At the transition-state theory on optB88-vdW//r2SCAN+rVV10 (no better than guessing on published processes) level, the initial uptake of (benzene)(1,3-cyclohexadiene)ruthenium after the inhibitor (dimethylamino)trimethylsilane (100 Pa; a layer with a one-molecule gap in each cell wherever it stays, which leaves SiOCH with none) on bare Ru(0001) versus methylated amorphous SiO₂ (a model of SiOCH), with 2.8 Si-CH₃ and 1.4 OH per nm² (gas-phase precursor at a pressure of 10 Pa) (remark: r2SCAN+rVV10 missed its lab check on sticking probabilities; first steps on ideal surfaces, not a film's selectivity; one patch of a glass that a learned potential made; the limits are for a further step that takes 1 s or no time; the slab may have a lower form; this approach missed its lab check on selectivity; uptake on Ru(0001) may be too high; uptake on SiOCH may be too low) shows a log10 uptake-rate ratio, Ru(0001) over SiOCH, at 150 °C (lower bound) of 7.2, a log10 uptake-rate ratio, Ru(0001) over SiOCH, at 250 °C (lower bound) of 7.1, a log10 uptake-rate ratio, Ru(0001) over SiOCH, at 350 °C (lower bound) of 6.9, an upper limit of log10 of the uptake rate on Ru(0001) over that on SiOCH at 150 °C of 10.0, an upper limit of log10 of the uptake rate on Ru(0001) over that on SiOCH at 250 °C of 11.8 and an upper limit of log10 of the uptake rate on Ru(0001) over that on SiOCH at 350 °C of 13.1.